{"compound": "bare α-Al2O3(0001)", "system": "C atom (bonded to 3 H and N; C-N 1.49 Å; one of 2 alike) of intact adsorbed Ta(NMe2)5, coverage 0.73 per nm²", "method": "HSE06 ΔSCF on r2SCAN+rVV10 geometries", "remark": "its lab check passed, but had no case like this; partly dissociated, with a bond stretched by over 18%; at best metastable, as a reacted form is lower", "core-level C 1s binding energy (from the vacuum level of the adsorbate-free surface, calibrated to one measured line) [eV]": 290.40}
{"compound": "α-cristobalite SiO2(101) with 4.9 single silanols per nm²", "system": "C atom (bonded to 3 C and Sc; one of 2 alike) of intact adsorbed Sc(MeCp)3, coverage 0.61 per nm²", "method": "PBEsol ΔSCF on r2SCAN+rVV10 geometries", "remark": "its lab check passed, but had no case like this; partly dissociated, with a bond stretched by over 18%", "core-level C 1s binding energy (from the vacuum level of the adsorbate-free surface, calibrated to one measured line) [eV]": 289.50}
{"compound": "clean β-Si3N4(0001) surface", "system": "C atom (in C8H12Pt; bonded to 2 H and C, and to Si of the surface) of reacted Pt(MeCp)Me3 (split into C9H15Pt (on N and Si) and H (on N)), adsorbate coverage of 0.67 per nm²", "method": "PBEsol ΔSCF on r2SCAN+rVV10 geometries", "remark": "its lab check passed, but had no case like this; the surface is metastable, as it has a lower form; other products may be lower", "core-level C 1s binding energy (from the vacuum level of the adsorbate-free surface, calibrated to one measured line) [eV]": 290.37}
{"compound": "adsorbate-free Ta(110)", "system": "C atom (bonded to 3 H and C; one of 2 alike) of intact adsorbed iPrOH, adsorbate coverage of 0.81 per nm²", "method": "PBEsol ΔSCF on r2SCAN+rVV10 geometries", "remark": "at best metastable, as a reacted form is lower", "core-level C 1s binding energy (from the Fermi level, calibrated to one measured line) [eV]": 285.33}